First-principles data

Crystal  Case  Functional  Calculated band gap [eV]
SbBiSe2Te  sheet  DFT-HSE06  1.25